Simulation summary

formula & symmetry & method & remark & hole effective mass (harmonic mean over directions) [m_e] \\
\hline
Sn4RbCsCl5Br5 & P1, triclinic & PBEsol & doubtful & 2.517 \\